Ta2NbNi2RuB4 (Pmm2), spin-orbit: if heavy by Eliashberg theory (on r²SCAN's linear response, with PBEsol's spin-orbit correction) => superconducting critical temperature T_c (isotropic Migdal–Eliashberg, r2SCAN, with any spin–orbit coupling correction) 10.5 K, T_c (anisotropic Eliashberg, r2SCAN, any SOC correction included) 11.1 K, λ_ep (r2SCAN, with any SOC correction) 1.10, α²F-weighted log-average phonon energy from r2SCAN, including any correction for SOC 13.9 meV, Sommerfeld coefficient γ (r2SCAN, SOC-corrected where applicable) 27.32 mJ/(mol K²), defect-free London length λ_L calculated with r2SCAN, including the spin-orbit correction if any 110 nm
Mg2 O8 Pd3 (C2/m, #12) by r²SCAN+rVV10 => average volume per atom 11.2 Å³/atom
La1 Li3 Nb2 O12 Ti2 (R3, #146) by HSE06, of the electrons alone, at long wavelengths => refr. index 2.247, linear birefringence 0.038
Hf2 N2 Ti1 (C2/m, #12) by r²SCAN => bulk modulus B_0 218 GPa